Simulation summary

Al3Li (Pm-3m), Cl interstitial
functional: RPBE
remark: not checked against measurements; a lower pair with a displaced host atom isn't counted
ΔE_f relative to the most stable Cl site (Al-rich limit set by E_f = 0 for a native defect): 0.80 eV
ΔE_f relative to the most stable Cl site (Li-rich limit set by E_f = 0 for a native defect): 0.91 eV
E_f − E_f,min for Cl sites at mid-range chemical potentials: 0.85 eV

PtSi (Pnma), substitutional Cl impurity at the Si site
functional: RPBE
remark: not checked against measurements; the crystal distorts easily, so it may depend on the cell
ΔE_f relative to the most stable Cl site (Si-rich limit set by E_f = 0 for a native defect): 0.27 eV